Computed values

Formula & Symmetry & System & Theory & Remark & Work function Φ [eV] \\
\hline
KNaSmTaO5 & P4/nmm & (100) surface, 8.5 Å film & PBEsol & doubtful: the cells may differ in a second way, such as a distortion that only some of them made, so their differences needn't come from the stated change & 2.86 \\
Ni3N & P6322 & (11-20) surface, 11.4 Å film & r²SCAN+rVV10 & - & 4.63 \\